Simulation summary

| Formula | System | Theory | Remark | Static permittivity perpendicular to c (at fixed strain) | Static permittivity along c (at fixed strain) |
|---|---|---|---|---|---|
| wurtzite AlN with 16.7% In and 16.7% Gd on the cation sublattice | zero external stress, random alloy modelled by one Al32In8Gd8N48 SQS | DFT (LDA) | - | 10.32 | 12.21 |
| wurtzite GaN with 8.33% Mg and 8.33% Zr on the cation sublattice | (0001) thin film under 0% biaxial strain, one quasirandom Ga40Mg4Zr4N48 supercell | r2SCAN+rVV10 | not checked against measurements | 10.15 | 12.31 |
| wurtzite Al0.83Sc0.17N containing 4.17 at.% indium relative to total cations | zero external stress, random alloy modelled by one Al38Sc8In2N48 SQS | DFT (LDA) | - | 9.12 | 11.35 |
| wurtzite Ga0.75Sc0.25N containing 12.5 at.% boron relative to total cations | zero external stress, random alloy modelled by one Ga30Sc12B6N48 SQS | DFT-PBEsol | not checked against measurements | 13.26 | 15.20 |
| wurtzite ZnO with 8.33% Li and 8.33% Ga on the cation sublattice | zero external stress, random alloy modelled by one Zn40Li4Ga4O48 SQS | DFT-PBEsol | not checked against measurements | 9.95 | 10.95 |
| wurtzite Al0.67Sc0.33N containing 4.17 at.% yttrium relative to total cations | zero external stress, random alloy modelled by one Al30Sc16Y2N48 SQS | DFT-PBEsol | - | 10.32 | 14.67 |
| wurtzite GaN with 4.17% Zn and 2.08% Nb on the cation sublattice | zero external stress, random alloy modelled by one Ga45Zn2NbN48 SQS | DFT-r2SCAN | not checked against measurements | 10.03 | 11.27 |
| w-AlN:La with La at 8.33% of cation sites, filling adjacent (0001) cation layers successively | supercell of Al44La4N48, σ_ij = 0 for all components | DFT (LDA) | - | 10.12 | 11.49 |
| wurtzite Zn0.67Mg0.33O with Y on 4.17% of the cation sites and compensating vacancies on 2.08% of the cation sites | stress-free, one quasi-random Zn29Mg16Y2O48 cell | DFT-r2SCAN | not checked against measurements | 7.41 | 9.53 |
| wurtzite AlN containing 33.3 at.% scandium relative to total cations | (0001) thin film under 0% biaxial strain, one quasirandom Al32Sc16N48 supercell | DFT-r2SCAN | not checked against measurements | 9.45 | 12.89 |
| wurtzite AlN with 16.7% Ca and 16.7% Hf on the cation sublattice | (0001) thin film under +1% biaxial strain, one quasirandom Al32Ca8Hf8N48 supercell | r2SCAN+rVV10 | not checked against measurements | 9.80 | 12.84 |
| wurtzite Al0.67Sc0.33N containing 8.33 at.% boron relative to total cations | (0001) thin film under +3% biaxial strain, one quasirandom Al28Sc16B4N48 supercell | DFT-PBEsol | not checked against measurements | 11.22 | 21.66 |
| wurtzite AlN with 8.33% Sr and 8.33% Si on the cation sublattice | zero external stress, random alloy modelled by one Al40Sr4Si4N48 SQS | DFT-r2SCAN | - | 8.77 | 10.96 |
| wurtzite Al0.67Sc0.33N containing 16.7 at.% yttrium relative to total cations | zero external stress, random alloy modelled by one Al24Sc16Y8N48 SQS | r2SCAN+rVV10 | - | 10.63 | 15.77 |
| wurtzite GaN containing 33.3 at.% yttrium relative to total cations | zero external stress, random alloy modelled by one Ga32Y16N48 SQS | r2SCAN+rVV10 | not checked against measurements | 11.60 | 15.05 |
| wurtzite AlN co-doped with 12.5% Mg and 12.5% Hf on the cation sublattice, with the dopants restricted to every other basal plane | supercell of Al36Mg6Hf6N48, σ_ij = 0 for all components | r2SCAN+rVV10 | - | 8.75 | 10.38 |
| wurtzite AlN with 25% Sr and 25% Hf on the cation sublattice | zero external stress, random alloy modelled by one Al24Sr12Hf12N48 SQS | DFT-HSE06 | - | 11.82 | 14.99 |
| Mg-doped wurtzite Al0.67Sc0.33N with 6.25% cation substitution and compensating N vacancies on 2.08% of N sites | zero external stress, random alloy modelled by one Al29Sc16Mg3N47 SQS | DFT-r2SCAN | - | 9.61 | 13.33 |
| Mg/Zr co-substituted wurtzite-type AlN with cation fractions x_Mg = 25% and x_Zr = 25% and the dopants segregated into completely filled [0001] columns | supercell of Al24Mg12Zr12N48, σ_ij = 0 for all components | DFT-HSE06 | - | 9.57 | 17.20 |
| wurtzite Al0.83Sc0.17N with La on 8.33% of the cation sites | stress-free, one quasi-random Al36Sc8La4N48 cell | DFT-PBEsol | - | 10.93 | 14.35 |
| w-AlN:Sc with Sc at 25% of cation sites, filling adjacent (0001) cation layers successively | supercell of Al36Sc12N48, σ_ij = 0 for all components | DFT (LDA) | - | 9.72 | 10.94 |
| wurtzite AlN with 8.33% Mg and 8.33% Hf on the cation sublattice | (0001) thin film under +3% biaxial strain, one quasirandom Al40Mg4Hf4N48 supercell | DFT (LDA) | not checked against measurements | 9.17 | 12.83 |
| wurtzite ZnO containing 50 at.% magnesium relative to total cations | zero external stress, random alloy modelled by one Zn24Mg24O48 SQS | r2SCAN+rVV10 | not checked against measurements | 6.69 | 7.76 |
| wurtzite GaN containing 8.33 at.% scandium relative to total cations | (0001) thin film under +3% biaxial strain, one quasirandom Ga44Sc4N48 supercell | r2SCAN+rVV10 | not checked against measurements | 10.80 | 11.86 |